Simulation summary

We ran PBE on Zn4SSe2Te in I-4 and found that its length of lattice vector a is 5.780 Å, its lattice parameter c is 11.53 Å, its ρ is 4.993 g/cc, its mean NN distance is 2.448 Å, its smallest first-neighbour distance of tellurium is 2.626 Å and its longest Te bond length in the first coordination shell is 2.626 Å.

We ran r2SCAN on Ti3CoPd2Ge3 in Amm2 (+1% axial strain in the [001] direction) and found that its DOS within ~0.2 eV of EF is 0.698 states/eV per atom, its strain energy is 0.645 meV atom⁻¹ and its uniaxial stress (tension positive) is 1.508 GPa.